Computed values

| Compound | Theory | Remark | Result |
|---|---|---|---|
| Ga-doped Si (10^19.55 cm⁻³) grown at 1200 °C | HSE (25% exact exchange in Si, 33% in Ge) | - | acceptor ionisation energy 0.0513 eV |
| 10^19 cm⁻³ Nb-doped WSe2 from growth at 740 °C and anion share 0.7 | HSE06 with charged-cell correction | - | acceptor ionisation energy 0.139 eV |
| CuInSe2:Zn ([Zn] = 10^18 cm⁻³, growth temperature 600 °C, anion share 0.9, Cu share 1) | HSE with 33% exact exchange | - | acceptor ionisation energy 0.0386 eV |
| aluminum-doped 4H-SiC with a doping concentration of 10^18.9 cm⁻³, grown at 1350 °C, an anion share of 1 and a hydrogen pressure of 10^−1 bar | HSE06 defect energies with charge correction | hydrogen from H2 or its compound with the anion, whichever gives it the lower chemical potential | acceptor ionisation energy 0.213 eV |
| 900 °C-annealed AlN with a GaN content of 50% and magnesium doping of 10^15 cm⁻³ (growth conditions: 1400 °C, anion share 1, 10^0 bar hydrogen) | HSE (33% exact exchange) | hydrogen from H2 or its compound with the anion, whichever gives it the lower chemical potential | acceptor ionisation energy 0.685 eV |
| zinc-doped CuGaS2 with a dopant concentration of 10^20.7 cm⁻³, annealed at 400 °C after growth at 950 °C, an anion share of 1, a copper share of 1 and a hydrogen partial pressure of 10^−2 bar | VASP (PBEsol) | hydrogen from H2 or its compound with the anion, whichever gives it the lower chemical potential | acceptor ionisation energy 0.0851 eV; log₁₀ of the solubility C_sol in cm⁻³ 21.36; dopant supersaturation -0.171 eV |
| GaAs–GaP alloy (40% GaP) doped with Zn to 10^19.6 cm⁻³ and grown at 600 °C at anion share 0.7 | HSE (33% exact exchange) with charged-cell correction | - | acceptor ionisation energy 0.0331 eV |
| sodium-doped Cu2O with a dopant concentration of 10^18 cm⁻³, annealed at 400 °C after growth at 900 °C, an anion share of 0.2 and a hydrogen partial pressure of 10^−2 bar | VASP (PBEsol) | hydrogen from H2 or its compound with the anion, whichever gives it the lower chemical potential | acceptor ionisation energy 0.145 eV |
| 10^18.5 cm⁻³ Be-doped GaP from growth at 1000 °C and anion share 0.6 | HSE (33% exact exchange) with charged-cell correction | - | acceptor ionisation energy 0.0392 eV |
| 10^17.8 cm⁻³ Cd-doped InSe from growth at 650 °C and anion share 0.9 | HSE06 defect energies with PBEsol spin-orbit shift | - | acceptor ionisation energy 0.137 eV |
| 800 °C-annealed AlN with a GaN content of 20% and magnesium doping of 10^16.2 cm⁻³ (growth conditions: 950 °C, anion share 1, 10^0 bar hydrogen) | VASP (PBEsol with hybrid band edges) | hydrogen from H2 or its compound with the anion, whichever gives it the lower chemical potential | acceptor ionisation energy 1.08 eV |
| magnesium-doped GaN with a dopant concentration of 10^15.5 cm⁻³, annealed at 900 °C after growth at 900 °C, an anion share of 1 and a hydrogen partial pressure of 10^0 bar | HSE (33% exact exchange) | hydrogen from H2 or its compound with the anion, whichever gives it the lower chemical potential | acceptor ionisation energy 0.461 eV |